Formula & Symmetry & System & Theory & Remark & Surface energy γ [J/m2] & lab value \\
\hline
(1 1 0)-oriented Zr5In3 surface & Fmmm, no. 69 & film 10.2 angstroms in thickness & DFT-PBEsol & - & 1.5 & - \\
(0001)-oriented RhZn2Ga surface & P63/mmc, no. 194 & film 7.9 angstroms in thickness & optB88-vdW & doubtful: it includes the strain energy of another functional's geometry & 1.1 & - \\
(1 0 0)-oriented Cs2GeCl5Br surface & I4mm, no. 107 & film 11.0 angstroms in thickness & DFT-PBEsol & - & 0.1 & - \\
(0001)-oriented Ti3Nb2Al2 surface & R-3m, no. 166 & film 13.3 angstroms in thickness & DFT-r2SCAN & - & 2.5 & - \\
(1 0 0)-oriented Lu2Au2In surface & P4/mbm, no. 127 & film 3.9 angstroms in thickness & rMS-RPBEl & doubtful: it includes the strain energy of another functional's geometry & 1.2 & - \\
(1 1 0)-oriented TiTaMoRh surface & F-43m, no. 216 & film 6.6 angstroms in thickness & PET-OMAD-S (machine-learned potential) & - & 2.6 & - \\
Ti2CO & I41/amd & (110) surface, 6.0 Å film & MACE-MPA-0 (machine-learned potential) & - & 2.8 & - \\
(11-20)-oriented GaAl4N2As3 surface & R3m, no. 160 & film 7.3 angstroms in thickness & HISS & doubtful: it includes the strain energy of another functional's geometry & 0.0 & - \\
Zr2MoGe2 & P4/mbm & (100) surface, 10.2 Å film & DFT-r2SCAN & - & 2.4 & - \\
(10-11)-oriented Ti2V2W3 surface & R-3m, no. 166 & film 7.5 angstroms in thickness & PET-OMat-S (machine-learned potential) & - & 2.5 & - \\
PuNiC2 & Amm2 & (010) surface, 4.5 Å film & HSE03 & doubtful: it includes the strain energy of another functional's geometry & 1.9 & - \\
(1 0 0)-oriented TbAgTe2 surface & P-421m, no. 113 & film 3.5 angstroms in thickness & DFT-r2SCAN & not the ground state & 0.5 & - \\
(11-20)-oriented Ti2InN surface & R3m, no. 160 & film 9.1 angstroms in thickness & DFT-HSE06 & doubtful: it includes the strain energy of another functional's geometry & 1.8 & - \\
(1 0 0)-oriented TaW3Mo4 surface & Immm, no. 71 & film 7.9 angstroms in thickness & DFT-HSE06 & doubtful: it includes the strain energy of another functional's geometry & 4.0 & - \\
(1 0 0)-oriented MnZrS3 surface & P21/m, no. 11 & film 13.9 angstroms in thickness & PBEsol+SOC & - & 0.9 & - \\
Hf5ZrCo4 & P4/mmm & (110) surface, 6.7 Å film & PET-OMat-S (machine-learned potential) & - & 1.5 & - \\
LaZn2GaGe & Imm2 & (010) surface, 8.6 Å film & DFT-PBEsol & - & 1.0 & - \\
Ba2Y2Bi2S & I4/mmm & (100) surface, 12.9 Å film & DFT-PBEsol & - & 0.6 & - \\
(0 0 1)-oriented TaIrSi surface & Pnma, no. 62 & film 10.9 angstroms in thickness & DFT-r2SCAN & - & 3.1 & - \\
(11-20)-oriented SrRh2O6 surface & P-31m, no. 162 & film 7.8 angstroms in thickness & DFT-r2SCAN & - & 1.1 & - \\
(3 1 1)-oriented Cr surface & Im-3m, no. 229 & film 6.4 angstroms in thickness & DFT (LDA) & doubtful: it includes the strain energy of another functional's geometry & 4.3 & Cr (bcc, Im-3m): mean surface energy = 2.2 J/m² \\
(1 0 0)-oriented Zn2SiO4 surface & I-42m, no. 121 & film 9.4 angstroms in thickness & DFT-r2SCAN & - & 1.0 & - \\
Hg4ZnSe2Te3 & Imm2 & (100) surface, 6.6 Å film & PBEsol+D3 & doubtful: it includes the strain energy of another functional's geometry & 0.5 & - \\
(0 1 0)-oriented Sc2Pt4AlSi surface & Amm2, no. 38 & film 8.8 angstroms in thickness & DFT-HSE06 & doubtful: it includes the strain energy of another functional's geometry & 1.9 & - \\